Calculated properties

| Formula | System | Functional | Remark | Result |
|---|---|---|---|---|
| AlH(CH₃) on the Al/Ni-terminated (110) surface of NiAl at an initial CH₃ coverage of 5.3 nm⁻² | simulation cell of 0.94 nm² in the surface plane | r²SCAN+rVV10//rev-vdW-DF2 | the same calculation in rev-vdW-DF2 missed its lab check on clean surfaces | formation energy with respect to solid Al and gas-phase CH₄ -0.71 eV; shift in adsorption energy vs. the clean surface (positive if weaker) -0.04 eV |
| H adatom on Ir(111) precovered with 2.9 I atoms per nm² | simulation cell of 1.03 nm² in the surface plane | rev-vdW-DF2 | this method missed its lab check on clean surfaces | formation energy relative to H₂(g) -0.46 eV; shift in adsorption energy vs. the clean surface (positive if weaker) 0.04 eV |
| SiH₂I adsorbed on a silicon-terminated C54 TiSi₂(111) surface already carrying 4.4 CH₃CH(CH₃)O per square nanometer | simulation cell of 1.36 nm² in the surface plane | optB88-vdW//rev-vdW-DF2 | the same calculation in rev-vdW-DF2 missed its lab check on clean surfaces; the surface itself rearranges; the layer rearranges into a higher form than its reference, and a lower one may exist; the layer has a lower arrangement that the search missed; the search may have missed a lower arrangement of the layer | formation energy E_f with respect to gaseous SiH₄, HI and H₂ -0.62 eV; shift in adsorption energy vs. the clean surface (positive if weaker) 0.84 eV |
| As on In's site near the interface of HfO2 on In-terminated InAs(001) | 6.7 Å into the InAs from interface 2, the lower cation-terminated (001) face of InAs against HfO2, at a site bonded to 4 As, Fermi level at the VBM of InAs, against grey As and tetragonal In | HSE06 | one site in one model; a hybrid's energy for a metal is a doubtful reference; not checked against measurements | formation energy for a defect charge of +2 1.24 eV; formation energy for a defect charge of +1 1.55 eV; formation energy for a defect charge of 0 2.12 eV |
| CH₃CCH₂ adsorbed on the Al/Cu-terminated (001) surface of η2-CuAl, indexed with b < c < a | - | RPBE//rev-vdW-DF2 | the same calculation in rev-vdW-DF2 missed its lab check | formation energy referenced to gas-phase CH₄ and H₂ 3.37 eV |
| As on Si's site near the interface of pseudomorphic Si0.75Ge0.25 on Si(001) | 2.1 Å into the Si0.75Ge0.25 from interface 1, at a site bonded to 4 Si, Fermi level at the VBM of Si0.75Ge0.25, against grey As and Si | HISS | one site in one model; not checked against measurements | formation energy for a defect charge of +1 -0.47 eV |
| atomic N adsorbed on Rh(111) precovered with 1.3 hfac per nm² | 1.57 nm² cell, hfac: hexafluoroacetylacetonate | rev-vdW-DF2 | this method missed its lab check on clean surfaces | formation energy referenced to gas-phase NH₃ and H₂ 0.39 eV |
| oxygen vacancy near the Al₂O₃/Ge(001) interface | 0.4 Å into the amorphous Al2O3 from interface 1, the upper (001) face of Ge against Al2O3, at a site bonded to 1 Al + 2 Ge, Fermi level at the VBM of Ge, against O2 molecules | HSE06 | one site in one model; not converged with the cell's size; not checked against measurements | formation energy for a defect charge of 0 3.05 eV |